DFT results

According to r2SCAN+rVV10, the reaction Hf(NMe2)4 → C8H23HfN4* + H* (by C-H scission, on the surface's metal atoms; Hf(NMe2)4 = tetrakis(dimethylamido)hafnium) at a full inhibitor layer of bis(dimethylamino)dimethylsilane (bound by SiMe2(NMe2)2 → SiC4H12N* + C2H6N*; 1.1 per nm²), less one molecule per cell, on bare (100) face of TiN (1.78 nm² cell) has a Bader charge of the reacting Ti atom at the transition state of 1.78 e, a Bader charge of the reacting C atom at the transition state of -0.02 e and a Bader charge of the reacting H atom at the transition state of -0.21 e.